shorted TiN/BaTiO$_{3}$/TiN ferroelectric capacitor (tetragonal P4mm film, all layers (001)-oriented), 17 cation planes thick, ending in TiO2, rock-salt TiN strained to fit the film, abrupt single-domain model, planes counted from the interface that the polarization points away from; r²SCAN+rVV10 (remark: not checked against measurements; the electrode is strained by up to 6.1%); density of states at the Fermi level in cation plane 13 0.46 per eV per cation; density of states at the Fermi level in cation plane 14 0.0063 per eV per cation; density of states at the Fermi level in cation plane 15 0.49 per eV per cation; density of states at the Fermi level in cation plane 16 0.0048 per eV per cation; density of states at the Fermi level in cation plane 17 0.18 per eV per cation
tetragonal (P4mm) KNbO$_{3}$(001) sandwiched between short-circuited Ir(001) electrodes, 17 cation planes thick, ending in NbO2, fcc Ir strained to fit the film, abrupt single-domain model, planes counted from the interface that the polarization points away from; r²SCAN+rVV10 (remark: not checked against measurements); density of states at the Fermi level in cation plane 13 0.22 per eV per cation; density of states at the Fermi level in cation plane 14 0.0040 per eV per cation; density of states at the Fermi level in cation plane 15 0.32 per eV per cation; density of states at the Fermi level in cation plane 16 0.0098 per eV per cation; density of states at the Fermi level in cation plane 17 0.42 per eV per cation
tetragonal (P4mm) PbTiO$_{3}$(001) sandwiched between short-circuited Pt(001) electrodes, 17 cation planes thick, ending in TiO2, fcc Pt strained to fit the film, abrupt single-domain model, with Hf in place of all the outermost cations at its top interface, polarized toward the top interface, planes counted from the interface that the polarization points away from; r²SCAN+rVV10 (remark: not checked against measurements); density of states at the Fermi level in cation plane 13 9.1e-05 per eV per cation; density of states at the Fermi level in cation plane 14 0.00046 per eV per cation; density of states at the Fermi level in cation plane 15 0.0051 per eV per cation; density of states at the Fermi level in cation plane 16 0.015 per eV per cation; density of states at the Fermi level in cation plane 17 0.086 per eV per cation
SrRuO$_{3}$/t-PbTiO$_{3}$ (P4mm)/SrRuO$_{3}$ (001) junction with SrO-terminated electrodes at zero bias (short circuit), abrupt interfaces, cubic perovskite SrRuO$_{3}$ strained to match a single-domain, TiO$_{2}$-terminated film of 17 cation planes, biaxial film strain -3%, planes numbered from the film face carrying negative bound charge; r²SCAN+rVV10 (remark: not checked against measurements); density of states at the Fermi level in cation plane 13 0.0018 per eV per cation; density of states at the Fermi level in cation plane 14 0.0032 per eV per cation; density of states at the Fermi level in cation plane 15 0.39 per eV per cation; density of states at the Fermi level in cation plane 16 0.0065 per eV per cation; density of states at the Fermi level in cation plane 17 0.62 per eV per cation
SrRuO$_{3}$/t-BaTiO$_{3}$ (P4mm)/SrRuO$_{3}$ (001) junction with RuO$_{2}$-terminated electrodes at zero bias (short circuit), 17 cation planes thick, ending in BaO, cubic perovskite SrRuO3 strained to fit the film, abrupt single-domain model, with Pb in place of all the outermost cations at its top interface, polarized toward the top interface, planes counted from the interface that the polarization points away from; r²SCAN+rVV10 (remark: not checked against measurements); density of states at the Fermi level in cation plane 13 3.7e-05 per eV per cation; density of states at the Fermi level in cation plane 14 0.0035 per eV per cation; density of states at the Fermi level in cation plane 15 0.0015 per eV per cation; density of states at the Fermi level in cation plane 16 0.059 per eV per cation; density of states at the Fermi level in cation plane 17 0.073 per eV per cation
SrMoO$_{3}$/t-PbTiO$_{3}$ (P4mm)/SrMoO$_{3}$ (001) junction with SrO-terminated electrodes at zero bias (short circuit), 17 cation planes thick, ending in TiO2, cubic perovskite SrMoO3 strained to fit the film, abrupt single-domain model, planes counted from the interface that the polarization points away from; r²SCAN+rVV10 (remark: not checked against measurements); density of states at the Fermi level in cation plane 13 0.60 per eV per cation; density of states at the Fermi level in cation plane 14 0.0068 per eV per cation; density of states at the Fermi level in cation plane 15 0.73 per eV per cation; density of states at the Fermi level in cation plane 16 0.0090 per eV per cation; density of states at the Fermi level in cation plane 17 0.65 per eV per cation
shorted VN/PbTiO$_{3}$/VN ferroelectric capacitor (tetragonal P4mm film, all layers (001)-oriented), 17 cation planes thick, ending in TiO2, rock-salt VN strained to fit the film, abrupt single-domain model, planes counted from the interface that the polarization points away from; r²SCAN+rVV10 (remark: not checked against measurements; the electrode is strained by up to 5.3%); density of states at the Fermi level in cation plane 13 0.47 per eV per cation; density of states at the Fermi level in cation plane 14 0.0058 per eV per cation; density of states at the Fermi level in cation plane 15 0.60 per eV per cation; density of states at the Fermi level in cation plane 16 0.0049 per eV per cation; density of states at the Fermi level in cation plane 17 0.072 per eV per cation
Pt(111)/w-Al$_{0.67}$Sc$_{0.33}$N(0001)/Pt(111) capacitor in short circuit, 16 cation layers thick, ordered alloy with zigzag minority-cation chains, fcc Pt strained to match the film, abrupt interfaces, single domain, layers numbered from the interface the polarization points away from; r²SCAN+rVV10 (remark: not checked against measurements); density of states at the Fermi level in cation plane 13 0.00034 per eV per cation; density of states at the Fermi level in cation plane 14 0.00083 per eV per cation; density of states at the Fermi level in cation plane 15 0.010 per eV per cation; density of states at the Fermi level in cation plane 16 0.017 per eV per cation
tetragonal (P4mm) BaTiO$_{3}$(001) sandwiched between short-circuited V(001) electrodes, 17 cation planes thick, ending in BaO, bcc V strained to fit the film, abrupt single-domain model, polarity named as it started, planes counted from the interface that the polarization points away from; r²SCAN+rVV10 (remark: not checked against measurements; the electrode is strained by up to 5.9%; the film lost most of its polarization as it relaxed); density of states at the Fermi level in cation plane 13 0.011 per eV per cation; density of states at the Fermi level in cation plane 14 0.74 per eV per cation; density of states at the Fermi level in cation plane 15 0.0081 per eV per cation; density of states at the Fermi level in cation plane 16 0.58 per eV per cation; density of states at the Fermi level in cation plane 17 0.033 per eV per cation
a shorted capacitor of tetragonal (P4mm) BaTiO3 (001) between Pd(001) electrodes, 17 cation planes thick, ending in BaO, fcc Pd strained to fit the film, abrupt single-domain model, planes counted from the interface that the polarization points away from; r²SCAN+rVV10 (remark: not checked against measurements); density of states at the Fermi level in cation plane 13 2.7e-06 per eV per cation; density of states at the Fermi level in cation plane 14 0.00058 per eV per cation; density of states at the Fermi level in cation plane 15 0.00011 per eV per cation; density of states at the Fermi level in cation plane 16 0.011 per eV per cation; density of states at the Fermi level in cation plane 17 0.012 per eV per cation
SrVO$_{3}$/t-PbTiO$_{3}$ (P4mm)/SrVO$_{3}$ (001) junction with VO$_{2}$-terminated electrodes at zero bias (short circuit), 17 cation planes thick, ending in PbO, cubic perovskite SrVO3 strained to fit the film, abrupt single-domain model, planes counted from the interface that the polarization points away from; r²SCAN+rVV10 (remark: not checked against measurements); density of states at the Fermi level in cation plane 13 0.0034 per eV per cation; density of states at the Fermi level in cation plane 14 0.41 per eV per cation; density of states at the Fermi level in cation plane 15 0.0086 per eV per cation; density of states at the Fermi level in cation plane 16 0.63 per eV per cation; density of states at the Fermi level in cation plane 17 0.034 per eV per cation